| Compound | Symmetry | Functional | Remark | Result |
|---|---|---|---|---|
| tetragonal lutetium niobium vanadium oxide Lu₂NbVO₈ | I-4 | DFT-PBE | doubtful | hole effective mass (harmonic mean over directions) 2.509 mₑ |
| MoAs | P63/mmc | revTPSS | doubtful: it includes the strain energy of another functional's geometry | formation energy from the elements -0.28 eV/atom |